EuAl3CmO7 (space group Cmm2)
functional: r2SCAN
mean Bader basin volume (Eu): 18.4 Å³
mean Bader basin volume (Al): 3.5 Å³
mean Bader basin volume (Cm): 17.7 Å³
mean Bader basin volume (O): 16.0 Å³

La7BCl12 (space group R-3)
functional: r2SCAN+rVV10
mean Bader basin volume (La): 23.4 Å³
mean Bader basin volume (B): 24.8 Å³
mean Bader basin volume (Cl): 33.9 Å³

elpasolite Cs2NaLaCl6 (space group Fm-3m)
functional: r2SCAN+rVV10
mean Bader basin volume (Cs): 40.7 Å³
mean Bader basin volume (Na): 8.5 Å³
mean Bader basin volume (La): 20.0 Å³
mean Bader basin volume (Cl): 35.5 Å³

Zr9Pt11 intermetallic (space group I4/m)
functional: r2SCAN
mean Bader basin volume (Zr): 12.9 Å³
mean Bader basin volume (Pt): 23.2 Å³

Pb4HgSe5 (space group I4/mmm)
functional: r2SCAN+rVV10
mean Bader basin volume (Pb): 25.5 Å³
mean Bader basin volume (Hg): 23.8 Å³
mean Bader basin volume (Se): 30.8 Å³

manganous fluoride (space group Pa-3)
functional: r2SCAN+U
mean Bader basin volume (Mn): 10.1 Å³
mean Bader basin volume (F): 13.0 Å³

La2TiPt4Sn3 (space group P-4m2)
functional: r2SCAN
mean Bader basin volume (La): 22.7 Å³
mean Bader basin volume (Ti): 12.0 Å³
mean Bader basin volume (Pt): 26.4 Å³
mean Bader basin volume (Sn): 19.7 Å³

Sc2ZnAs (space group Amm2)
functional: r2SCAN
mean Bader basin volume (Sc): 12.4 Å³
mean Bader basin volume (Zn): 23.5 Å³
mean Bader basin volume (As): 27.7 Å³

ZrTi3Se8 (space group R-3m)
functional: r2SCAN+rVV10
mean Bader basin volume (Zr): 12.9 Å³
mean Bader basin volume (Ti): 9.6 Å³
mean Bader basin volume (Se): 30.3 Å³

Nb6FeGa2 intermetallic (space group P-62m)
functional: r2SCAN
mean Bader basin volume (Nb): 16.4 Å³
mean Bader basin volume (Fe): 15.8 Å³
mean Bader basin volume (Ga): 17.9 Å³

(VO)2(SeO3)3 (space group P21/c)
functional: r2SCAN
mean Bader basin volume (V): 6.7 Å³
mean Bader basin volume (Se): 14.9 Å³
mean Bader basin volume (O): 14.8 Å³

ZrAu4Ga2 (space group R-3m)
functional: r2SCAN
mean Bader basin volume (Zr): 13.9 Å³
mean Bader basin volume (Au): 22.4 Å³
mean Bader basin volume (Ga): 13.0 Å³

La2C2S (space group C2/c)
functional: r2SCAN
mean Bader basin volume (La): 21.7 Å³
mean Bader basin volume (C): 15.6 Å³
mean Bader basin volume (S): 29.5 Å³

Pd2Au5In4 intermetallic (space group P2/m)
functional: r2SCAN
mean Bader basin volume (Pd): 17.4 Å³
mean Bader basin volume (Au): 21.4 Å³
mean Bader basin volume (In): 16.1 Å³

CsTlB2I8 (space group R-3)
functional: r2SCAN+rVV10
mean Bader basin volume (Cs): 38.9 Å³
mean Bader basin volume (Tl): 34.3 Å³
mean Bader basin volume (B): 8.5 Å³
mean Bader basin volume (I): 47.3 Å³

Y5Rh4Ir (space group P4/mmm)
functional: r2SCAN
mean Bader basin volume (Y): 14.3 Å³
mean Bader basin volume (Rh): 25.2 Å³
mean Bader basin volume (Ir): 26.8 Å³

Ga3AlN4 (space group P-43m)
functional: r2SCAN
mean Bader basin volume (Ga): 9.2 Å³
mean Bader basin volume (Al): 3.9 Å³
mean Bader basin volume (N): 14.4 Å³

C6H16CaN14O10 (space group P-1)
functional: r2SCAN+rVV10
mean Bader basin volume (Ca): 12.1 Å³
mean Bader basin volume (C): 6.2 Å³
mean Bader basin volume (O): 18.9 Å³
mean Bader basin volume (N): 14.0 Å³
mean Bader basin volume (H): 1.9 Å³

Sr2PtAuGa4 (space group Amm2)
functional: r2SCAN
mean Bader basin volume (Sr): 19.6 Å³
mean Bader basin volume (Pt): 26.4 Å³
mean Bader basin volume (Au): 26.6 Å³
mean Bader basin volume (Ga): 21.0 Å³

LaSc7 intermetallic (space group Fm-3m)
functional: r2SCAN
mean Bader basin volume (La): 41.2 Å³
mean Bader basin volume (Sc): 24.1 Å³

Mg6Sn3Bi intermetallic (space group Cmc21)
functional: r2SCAN
mean Bader basin volume (Mg): 8.7 Å³
mean Bader basin volume (Sn): 53.1 Å³
mean Bader basin volume (Bi): 56.3 Å³

magnesium platinum oxide (Mg2Pt3O8) (space group C2/m)
functional: r2SCAN
mean Bader basin volume (Mg): 5.3 Å³
mean Bader basin volume (Pt): 12.7 Å³
mean Bader basin volume (O): 12.8 Å³

Ba2LaGeSe5 (space group Cmc21)
functional: r2SCAN+rVV10
mean Bader basin volume (Ba): 27.5 Å³
mean Bader basin volume (La): 22.4 Å³
mean Bader basin volume (Ge): 18.0 Å³
mean Bader basin volume (Se): 36.1 Å³

CaRhAg intermetallic (space group Imma)
functional: r2SCAN
mean Bader basin volume (Ca): 13.8 Å³
mean Bader basin volume (Rh): 23.1 Å³
mean Bader basin volume (Ag): 21.1 Å³